Simulation summary

With DFT-r2SCAN, we obtain for Y4Ag3Ga [R-3m] a density of states at the Fermi level of 0.69 per eV per atom.

With r2SCAN with spin–orbit coupling, we obtain for NaScSn2F8 [P-1] a spin-splitting energy ΔE (VB) of 0.00 meV, a VB spin-splitting coefficient α of 0.00 eV Å, a CB spin splitting of 0.00 meV and a spin-splitting coefficient α for conduction electrons of 0.00 eV Å.

Calculations on Cm2GeMoO8 [I-4] with DFT-HSE06 yield a theoretical Eg (direct) of 3.78 eV and a theoretical band gap including spin-orbit coupling of 3.13 eV.

With DFT-r2SCAN, we obtain for Ca2PdAu [P21/m] a bare intraband plasma frequency ħω_p of 4.31 eV, a minimum unscreened plasma energy over polarizations of 3.45 eV, a first (lowest) plasmon energy of 8.50 eV, a plasmonic quality factor −ε1/ε2 at 633 nm of 0.30, a solar absorptivity of the opaque material of 44 % and a luminous transmittance T_lum for a 10 nm thin film of 35 %.

With DFT-r2SCAN, we obtain for Sb2(SO4)3 [R-3] (remark: elastically unstable) a theoretical density of 3.30 g/cm3.

Calculations on C9H8N2O [P2_1] with DFT-HSE06 yield a theoretical band gap of 3.40 eV.

With r2SCAN+rVV10, we obtain for AuNbF10 [P-1] an elastic stiffness C11 of 36.0 GPa, an elastic stiffness C12 of 11.8 GPa, an elastic stiffness C13 of 6.8 GPa, an elastic stiffness C22 of 21.8 GPa, an elastic stiffness C23 of 6.7 GPa and an elastic stiffness C33 of 25.0 GPa.

Calculations on RbBaMnO4 [Pnma] with r2SCAN+U yield a volume of 17.1 A^3/atom.